{"formula": "clean (111) facet of Cu", "case": "HfCl4 adsorbed on a full inhibitor layer of (dimethylamino)dimethyl(octyl)silane (bound by SiMe2(nOct)(NMe2) → SiC12H28N* + ½ H2; 1.3 per nm²), less one molecule per cell,, 1.48 nm² surface unit cell", "xc": "r²SCAN+rVV10", "remark": "not checked against measurements", "molecular adsorption energy, E(surface + molecule) − E(surface) − E(molecule) [eV]": -1.62}